Computed values

Q: What does transition-state theory on r2SCAN+rVV10 (no better than guessing on published processes) give for the initial uptake of RuO4 after the inhibitor trichloro(propyl)silane (100 Pa; a full layer wherever it stays) on bare TiN(100) versus amorphous SiO2 with 4.1 OH per nm² (gas-phase precursor at a pressure of 10 Pa) (remark: this method missed its lab check on sticking probabilities; first steps on ideal surfaces, not a film's selectivity; one patch of a glass that a learned potential made; the limits are for a further step that takes 1 s or no time; the slab has a lower form; this approach missed its lab check on selectivity; uptake on TiN(100) may be too high)?
A: The lower-bound estimate of the decadic logarithm of the uptake-rate ratio of TiN(100) to SiO2 at 250 °C is 10.0, the lower-bound estimate of the decadic logarithm of the uptake-rate ratio of TiN(100) to SiO2 at 350 °C is 9.1, the upper limit of the base-10 logarithm of the uptake rate on TiN(100) relative to SiO2 at 250 °C is 22.0 and the upper limit of the base-10 logarithm of the uptake rate on TiN(100) relative to SiO2 at 350 °C is 21.1.